Simulation summary

At the DFT-r2SCAN level, monoclinic Mg₂NbPb (space group C2/m) shows a cell length a of 6.093 Å, a length of lattice vector b of 6.099 Å, a c-axis length of 4.384 Å, a D_calc of 7.108 g/cm3, a mean nearest-neighbor separation of 3.047 Å and a mean separation ⟨d⟩ between niobium and its 12 closest neighbors of 3.065 Å.